Simulation summary

3C-SiC [F-43m], -1.5% uniaxial strain along [001], other dimensions held by DFT (PBE) → hole effective mass (harmonic mean over directions) 0.492 mₑ, strain energy 2.888 meV atom⁻¹, uniaxial stress (tension positive) -5.799 GPa; vs experimental value: unstrained SiC (3C, F-43m): hole mass = 0.45 m_e